HISS run on As on Ga's site near the interface of Al2O3 on cation-terminated In0.5Ga0.5As(001), 3.1 Å into the In0.5Ga0.5As from interface 1, the upper cation-terminated (001) face of In0.5Ga0.5As against Al2O3, at a site bonded to 4 As (remark: one site in one model; the defect moves or rebonds away from this site; the same calculation in HSE06 missed its lab check) finished: Fermi level position above the In0.5Ga0.5As VBM where the stable charge state changes between +1 and 0 = 0.54 eV
TASK run on In vacancy near the pseudomorphic In0.5Ga0.5As/InP(001) interface, 5.1 Å into the In0.5Ga0.5As from interface 1, site bonded to 4 As (remark: one site in one model; a metastable level in HSE06; the defect moves or rebonds away from this site; the same calculation in HSE06 missed its lab check) finished: Fermi level position above the In0.5Ga0.5As VBM where the stable charge state changes between +3 and +2 = 0.12 eV